Calculated properties

Within r²SCAN, Ir3MgY2Si4 (#115) is found to have an average Bader volume of Y of 14.9 Å^3, an average Bader volume of Mg of 5.4 Å^3, an average Bader volume of Ir of 26.5 Å^3 and an average Bader volume of Si of 14.4 Å^3.